With rev-vdW-DF2, we obtain for the reaction Cu(dmap)2* → Cu(CH3N(CH3)CH2C(CH3)O)(dmap)* + H* on Al-terminated θ-CuAl2(001) precovered with 21.9 Cu per nm² (1.83 nm² cell, dmap: 1-dimethylamino-2-propoxide) (remark: this method missed its lab check on clean surfaces' barriers; the layer has a lower arrangement that the search missed; the barrier may be far too high, as the path may not begin at the reactant's lowest pose; the surface itself rearranges; the layer rearranges into a lower form than its reference; the layer is metastable; the clean surface was searched harder than the layer) an energy of the transition state less that on the clean surface, both relative to the gas of 0.42 eV.
Calculations on the decomposition of SiH₂I₂* to SiH₂I* + I* over silicon-terminated NbSi₂(10-12) with preadsorbed chlorine (9.1 atoms/nm²) (surface cell area 1.53 nm²) with r²SCAN+rVV10//rev-vdW-DF2 (remark: the same calculation in rev-vdW-DF2 missed its lab check on clean surfaces' barriers; the layer has a lower arrangement that the search missed; the surface itself rearranges; counts from the reactant's rearranged layer; the top may be too high, as its layer is in a higher form than the reactant's; the search may have missed a lower arrangement of the layer; may include a further rebuilding of the surface; it binds differently on the clean surface) yield an energy of the transition state less that on the clean surface, both relative to the gas of 4.40 eV.
With rev-vdW-DF2, we obtain for the reaction Pt(CH3)2(CO)2* → Pt(CH3)2(CO)* + CO* on Si-terminated PtSi(011) (axes b < a < c) precovered with 5.7 Cl per nm² (surface cell area 1.58 nm²) (remark: this method missed its lab check on clean surfaces' barriers; it binds differently on the clean surface) an energy of the transition state less that on the clean surface, both relative to the gas of 1.70 eV.
With r²SCAN+rVV10//rev-vdW-DF2, we obtain for the reaction Ru(EtCp)(dmpd)* + O* → Ru(CH3C(CH2)CHC(CH2)CH2)(EtCp)* + OH* on Ru(10-15) precovered with 5.9 O per nm² (1.69 nm² cell, dmpd: 2,4-dimethylpentadienyl) (remark: the same calculation in rev-vdW-DF2 missed its lab check on clean surfaces' barriers; the barrier may be far too high, as the path may not begin at the reactant's lowest pose; the layer rearranges into a higher form than its reference, and a lower one may exist; the search may have missed a lower arrangement of the layer; the clean surface's cell may differ in width) an energy of the transition state less that on the clean surface, both relative to the gas of 2.59 eV.
Calculations on Al(CH₃)₂Cl* dissociation to Al(CH₃)₂* and Cl* on the Al/Ir-terminated IrAl(110) surface with 15.6 preadsorbed Ir atoms per nm² (surface cell area 1.02 nm²) with RPBE//rev-vdW-DF2 (remark: the barrier may be far too high, as the path may not begin at the reactant's lowest pose; the clean surface's value is doubtful) yield an energy of the transition state less that on the clean surface, both relative to the gas of -0.46 eV.
With RPBE//rev-vdW-DF2, we obtain for the reaction Rh(acac)(cod)* → Rh(CH3C(O)CHC(CH2)O)(cod)* + H* on Rh(111) precovered with 23.5 B per nm² (1.57 nm² cell, acac: acetylacetonate, cod: 1,5-cyclooctadiene) (remark: the layer has a lower arrangement that the search missed; the surface itself rearranges; the search may have missed a lower arrangement of the layer; it binds differently on the clean surface) an energy of the transition state less that on the clean surface, both relative to the gas of 0.11 eV.
With rev-vdW-DF2, we obtain for the reaction IrCp(CO)2* → IrCp(CO)* + CO* on Ir(111) precovered with 5.0 O per nm² (surface cell area 1.61 nm²) (remark: this method missed its lab check on clean surfaces' barriers; it binds differently on the clean surface) an energy of the transition state less that on the clean surface, both relative to the gas of 0.92 eV.
Calculations on the reaction SiCl4* → SiCl3* + Cl* on Ni-terminated δ-Ni2Si(100) (axes b < a < c) precovered with 5.7 CO per nm² (1.05 nm² cell) with optB88-vdW//rev-vdW-DF2 (remark: the same calculation in rev-vdW-DF2 missed its lab check on clean surfaces' barriers; the layer rearranges into a higher form than its reference, and a lower one may exist; it binds differently on the clean surface; the clean surface's value is doubtful) yield an energy of the transition state less that on the clean surface, both relative to the gas of 0.53 eV.
Calculations on dissociation of adsorbed Si₃H₈ into SiH₃SiH₂SiH₂* and H* on the Co/Si-terminated (100) surface of CoSi at an EtCp precoverage of 1.9 nm⁻² (surface cell area 1.56 nm²) with optB88-vdW//rev-vdW-DF2 (remark: the same calculation in rev-vdW-DF2 missed its lab check on clean surfaces' barriers; the barrier may be too low, as DFT didn't follow the whole path; the clean surface's cell may differ in width; the clean surface's value is doubtful) yield an energy of the transition state less that on the clean surface, both relative to the gas of 0.77 eV.
Calculations on the reaction Mo(CH2CHCH2)Cp(CO)2* → Mo(cyclo[CCHCHCHCH])(CH2CHCH2)(CO)2* + H* on Mo(321) precovered with 6.6 CO per nm² (surface cell area 1.67 nm²) with r²SCAN+rVV10//rev-vdW-DF2 (remark: the same calculation in rev-vdW-DF2 missed its lab check on clean surfaces' barriers; the barrier may be far too high, as the path may not begin at the reactant's lowest pose; the barrier may be too low, as DFT didn't follow the whole path; the clean surface was searched harder than the layer) yield an energy of the transition state less that on the clean surface, both relative to the gas of 3.11 eV.
Calculations on bond scission in Ti(CH₃)Cl₃* to give TiCl₃* and CH₃* on Al-terminated Al₃Ti(110) with a pre-existing H adlayer of 17.1 atoms per nm² (surface cell area 1.4 nm²) with RPBE//rev-vdW-DF2 (remark: the saddle has no imaginary mode on a rigid slab; the layer rearranges into a higher form than its reference, and a lower one may exist; the search may have missed a lower arrangement of the layer; it binds differently on the clean surface) yield an energy of the transition state less that on the clean surface, both relative to the gas of 0.81 eV.
Calculations on the reaction Ni(iPr-dad)2* → Ni(CH3CH(CH3)NCHCHNC(CH3)CH3)(iPr-dad)* + H* on Ni/Si-terminated NiSi(111) precovered with 0.6 iPr-dad per nm² (1.54 nm² cell, iPr-dad: 1,4-diisopropyl-1,4-diazabutadiene) with RPBE//rev-vdW-DF2 yield an energy of the transition state less that on the clean surface, both relative to the gas of 1.34 eV.
With RPBE//rev-vdW-DF2, we obtain for the decomposition of SiH₃CH₃* to SiH₂CH₃* + H* over silicon-terminated Mo₃Si(110) with preadsorbed chlorine (8.9 atoms/nm²) (surface cell area 1.35 nm²) (remark: the layer rearranges into a higher form than its reference, and a lower one may exist; only an estimate, as no saddle converged; it binds differently on the clean surface) an energy of the transition state less that on the clean surface, both relative to the gas of 2.50 eV.
Calculations on the reaction Ti(CH3CH(CH3)O)4* → Ti(CH3CH(CH3)O)3(CH3C(CH3)O)* + H* on Si-terminated C54-TiSi2(111) precovered with 7.7 Cl per nm² (1.82 nm² cell) with RPBE//rev-vdW-DF2 (remark: the surface itself rearranges; the layer rearranges into a higher form than its reference, and a lower one may exist; may include a further rebuilding of the surface; it binds differently on the clean surface) yield an energy of the transition state less that on the clean surface, both relative to the gas of 1.41 eV.
With rev-vdW-DF2, we obtain for cleavage of Si₂H₆* into SiH₃SiH₂* + H* on a NiSi₂(111) slab terminated by Si and pre-covered by 7.8 CO per nm² (surface cell area 1.15 nm²) (remark: this method missed its lab check on clean surfaces' barriers; the layer has a lower arrangement that the search missed; the surface itself rearranges; counts from the reactant's rearranged layer; the top may be too high, as its layer is in a higher form than the reactant's; the layer is metastable; only an estimate, as no saddle converged) an energy of the transition state less that on the clean surface, both relative to the gas of -0.08 eV.
Calculations on the reaction Ni(dmap)2* → Ni(dmap)* + dmap* on Al/Ni-terminated NiAl(110) precovered with 7.3 CH3 per nm² (1.64 nm² cell, dmap: 1-dimethylamino-2-propoxide) with optB88-vdW//rev-vdW-DF2 (remark: the same calculation in rev-vdW-DF2 missed its lab check on clean surfaces' barriers; the clean surface was searched harder than the layer; only an estimate, as no saddle converged; it binds differently on the clean surface; DFT didn't follow the whole path; the clean surface's value is doubtful) yield an energy of the transition state less that on the clean surface, both relative to the gas of 2.53 eV.